amorphous In-Ga-Zn-O (In:Ga:Zn = 2:3:1), O atom (bonded to 3 In and 1 Ga; to 2 In and 1 Ga without the defect; 2.85 Å from the defect) at an O vacancy (charge 0; the missing O was bonded to 1 In and 2 Ga; nearest metals In at 1.4 Å, Ga at 2.0 Å, Ga at 2.5 Å, Zn at 3.5 Å and Ga at 3.5 Å); HSE06 on r²SCAN geometries (remark: such values missed their lab check; a learned potential made the glass); quadrupole coupling C_Q of ¹⁷O: 4.78 MHz